Calculated properties

When YPd$_6$O$_8$(111) (Fm-3m) (slab: large) is calculated with the study of adsorption in BEEF-vdW (on RPBE's structures), the σ(E$_{ads}$) of OH from the BEEF-vdW ensemble is 0.18 eV, the σ(E$_{ads}$) of OOH from the BEEF-vdW ensemble is 0.43 eV and the BEEF-vdW ensemble uncertainty in the adsorption energy difference between OH and OOH is 0.26 eV.
When Ti4GaGe3Sb3Te (P-4m2) is calculated with r²SCAN, the formation energy from the elements is -0.47 eV atom⁻¹.